Computed values

Pt5Pd2Zn (space group Pbam), Ag substituting for Pd, 1 in 8
functional: DFT-HSE06
D(E) averaged from about 0.4 eV below to about 0.4 eV above E<sub>F</sub>: 0.716 states/eV per atom